Relaxed structures from a DFT study of CH2CHCHCH2 adsorbed on Rh(211) precovered with 5.6 O per nm²

They can include metastable forms and reference structures, such as a clean host or a free molecule. Learned potentials proposed many of the starting structures, and made any amorphous part.

A slab (C4H6O6Rh72), relaxed in rev-vdW-DF2 with the first 36 atoms held:
88
Lattice="10.4379 0 0 -2.0876 10.227 0 0 0 25" pbc="T T F"
Rh 9.394 0.852 6
Rh 7.307 2.557 6
Rh 5.219 4.261 6
Rh 3.131 5.966 6
Rh 1.044 7.67 6
Rh -1.044 9.375 6
Rh 3.479 0 6.778
Rh 1.392 1.704 6.778
Rh -0.696 3.409 6.778
Rh 7.654 5.114 6.778
Rh 5.567 6.818 6.778
Rh 3.479 8.523 6.778
Rh 5.915 0.852 7.556
Rh 3.827 2.557 7.556
Rh 1.74 4.261 7.556
Rh -0.348 5.966 7.556
Rh 8.002 7.67 7.556
Rh 5.915 9.375 7.556
Rh 0 0 8.334
Rh 8.35 1.704 8.334
Rh 6.263 3.409 8.334
Rh 4.175 5.114 8.334
Rh 2.088 6.818 8.334
Rh 0 8.523 8.334
Rh 2.436 0.852 9.112
Rh 0.348 2.557 9.112
Rh 8.698 4.261 9.112
Rh 6.611 5.966 9.112
Rh 4.523 7.67 9.112
Rh 2.436 9.375 9.112
Rh 6.959 0 9.89
Rh 4.871 1.704 9.89
Rh 2.783 3.409 9.89
Rh 0.696 5.114 9.89
Rh -1.392 6.818 9.89
Rh 6.959 8.523 9.89
Rh 3.129 5.948 10.625
Rh 1.05 7.678 10.602
Rh -1.054 9.368 10.627
Rh 9.394 0.826 10.675
Rh 7.303 2.551 10.656
Rh 5.203 4.249 10.702
Rh 3.468 0.005 11.399
Rh 1.374 1.687 11.4
Rh 7.645 5.115 11.417
Rh 5.557 6.797 11.425
Rh 3.486 8.517 11.404
Rh 9.731 3.401 11.459
Rh 5.929 0.873 12.215
Rh 3.851 2.522 12.195
Rh 1.724 4.263 12.169
Rh -0.339 5.974 12.197
Rh 8.005 7.651 12.182
Rh 5.878 9.394 12.183
Rh 2.076 6.871 12.893
Rh 0.05 8.516 12.887
Rh 8.405 1.692 13.001
Rh 6.264 3.384 13.074
Rh 4.074 5.124 13.083
Rh 8.363 10.137 13.095
Rh 2.446 0.78 13.744
Rh 4.456 7.694 13.743
Rh 2.421 9.361 13.674
Rh 0.321 2.488 13.76
Rh 8.748 4.236 13.809
Rh 6.544 5.931 13.862
Rh 6.967 0.049 14.477
Rh 4.831 1.632 14.51
Rh 2.729 3.278 14.532
Rh 6.834 8.478 14.541
Rh 0.961 5.322 14.618
Rh -1.217 7.114 14.618
O 6.977 4.193 14.735
O 2.943 5.178 14.824
O -1.77 9.026 14.827
O 1.567 1.819 15.199
O 5.61 7.114 15.244
O -0.85 5.333 15.299
H 7.724 1.89 16.293
C 7.648 0.801 16.366
C 4.966 2.286 16.546
C 6.395 0.172 16.573
C 5.117 0.878 16.576
H 5.83 2.954 16.602
H 8.562 0.296 16.686
H 4.241 0.272 16.825
H 4.028 2.712 16.913
H 4.288 9.364 16.931

A slab (C4H6O6Rh72), relaxed in rev-vdW-DF2 with the first 36 atoms held:
88
Lattice="10.4379 0 0 -2.0876 10.227 0 0 0 25" pbc="T T F"
Rh 9.394 0.852 6
Rh 7.307 2.557 6
Rh 5.219 4.261 6
Rh 3.131 5.966 6
Rh 1.044 7.67 6
Rh -1.044 9.375 6
Rh 3.479 0 6.778
Rh 1.392 1.704 6.778
Rh -0.696 3.409 6.778
Rh 7.654 5.114 6.778
Rh 5.567 6.818 6.778
Rh 3.479 8.523 6.778
Rh 5.915 0.852 7.556
Rh 3.827 2.557 7.556
Rh 1.74 4.261 7.556
Rh -0.348 5.966 7.556
Rh 8.002 7.67 7.556
Rh 5.915 9.375 7.556
Rh 0 0 8.334
Rh 8.35 1.704 8.334
Rh 6.263 3.409 8.334
Rh 4.175 5.114 8.334
Rh 2.088 6.818 8.334
Rh 0 8.523 8.334
Rh 2.436 0.852 9.112
Rh 0.348 2.557 9.112
Rh 8.698 4.261 9.112
Rh 6.611 5.966 9.112
Rh 4.523 7.67 9.112
Rh 2.436 9.375 9.112
Rh 6.959 0 9.89
Rh 4.871 1.704 9.89
Rh 2.783 3.409 9.89
Rh 0.696 5.114 9.89
Rh -1.392 6.818 9.89
Rh 6.959 8.523 9.89
Rh 7.31 2.558 10.65
Rh 1.049 7.666 10.625
Rh -1.061 9.373 10.618
Rh 9.394 0.832 10.683
Rh 5.193 4.255 10.687
Rh 3.121 5.958 10.653
Rh 1.378 1.693 11.399
Rh 9.739 3.397 11.441
Rh 7.642 5.103 11.443
Rh 5.552 6.799 11.418
Rh 3.49 8.515 11.388
Rh 1.38 10.224 11.409
Rh 5.93 0.867 12.214
Rh 3.856 2.522 12.188
Rh 1.722 4.261 12.176
Rh -0.337 5.974 12.178
Rh 8.004 7.653 12.158
Rh 5.879 9.39 12.197
Rh 0.002 8.521 12.877
Rh 8.375 1.738 13.016
Rh 6.278 3.44 13.032
Rh 2.047 6.874 12.99
Rh 4.088 5.078 13.114
Rh 8.356 10.143 13.098
Rh 2.466 0.795 13.744
Rh 8.687 4.246 13.744
Rh 2.41 9.438 13.718
Rh 0.31 2.466 13.76
Rh 6.548 5.918 13.762
Rh 4.483 7.67 13.823
Rh 7.014 0.076 14.493
Rh 4.913 1.732 14.501
Rh 2.731 3.237 14.546
Rh 6.866 8.449 14.525
Rh 0.888 5.186 14.61
Rh -1.271 7.028 14.586
O 2.679 7.779 14.694
O -1.722 8.969 14.808
O 2.888 5.117 14.85
O 1.554 1.796 15.205
O 5.743 6.994 15.244
O -0.952 5.222 15.272
H 8.013 1.761 16.341
C 7.763 0.698 16.397
C 5.345 2.572 16.426
H 6.31 3.082 16.365
C 6.426 0.273 16.591
C 5.272 1.168 16.598
H 8.581 0.056 16.73
H 4.523 3.196 16.784
H 4.155 9.48 16.944
H 4.332 0.734 16.954

A slab (O6Rh72), relaxed in rev-vdW-DF2 with the first 36 atoms held:
78
Lattice="10.4379 0 0 -2.0876 10.227 0 0 0 25" pbc="T T F"
Rh 9.394 0.852 6
Rh 7.307 2.557 6
Rh 5.219 4.261 6
Rh 3.131 5.966 6
Rh 1.044 7.67 6
Rh -1.044 9.375 6
Rh 3.479 0 6.778
Rh 1.392 1.704 6.778
Rh -0.696 3.409 6.778
Rh 7.654 5.114 6.778
Rh 5.567 6.818 6.778
Rh 3.479 8.523 6.778
Rh 5.915 0.852 7.556
Rh 3.827 2.557 7.556
Rh 1.74 4.261 7.556
Rh -0.348 5.966 7.556
Rh 8.002 7.67 7.556
Rh 5.915 9.375 7.556
Rh 0 0 8.334
Rh 8.35 1.704 8.334
Rh 6.263 3.409 8.334
Rh 4.175 5.114 8.334
Rh 2.088 6.818 8.334
Rh 0 8.523 8.334
Rh 2.436 0.852 9.112
Rh 0.348 2.557 9.112
Rh 8.698 4.261 9.112
Rh 6.611 5.966 9.112
Rh 4.523 7.67 9.112
Rh 2.436 9.375 9.112
Rh 6.959 0 9.89
Rh 4.871 1.704 9.89
Rh 2.783 3.409 9.89
Rh 0.696 5.114 9.89
Rh -1.392 6.818 9.89
Rh 6.959 8.523 9.89
Rh 7.306 2.554 10.649
Rh 3.128 5.949 10.627
Rh 1.048 7.676 10.603
Rh -1.054 9.368 10.631
Rh 9.394 0.829 10.677
Rh 5.205 4.25 10.699
Rh 3.46 0.005 11.389
Rh 1.367 1.687 11.4
Rh 7.645 5.112 11.413
Rh 5.556 6.789 11.422
Rh 3.488 8.51 11.394
Rh 9.723 3.391 11.466
Rh 5.926 0.869 12.173
Rh 3.827 2.539 12.172
Rh 1.719 4.261 12.172
Rh -0.34 5.971 12.203
Rh 8.005 7.647 12.185
Rh 5.899 9.372 12.16
Rh 2.078 6.877 12.895
Rh 0.058 8.517 12.889
Rh 8.392 1.673 13.024
Rh 6.261 3.381 13.063
Rh 4.072 5.127 13.086
Rh 8.368 10.133 13.101
Rh 2.461 0.777 13.748
Rh 4.452 7.695 13.743
Rh 2.438 9.382 13.667
Rh 0.323 2.48 13.768
Rh 8.725 4.228 13.806
Rh 6.542 5.936 13.863
Rh 6.913 0.033 14.419
Rh 4.879 1.62 14.433
Rh 2.76 3.263 14.556
Rh 0.971 5.321 14.613
Rh -1.222 7.11 14.611
Rh 6.814 8.513 14.565
O 6.951 4.191 14.73
O 2.951 5.166 14.822
O -1.778 9.019 14.822
O 1.59 1.818 15.195
O 5.614 7.124 15.238
O -0.846 5.324 15.273
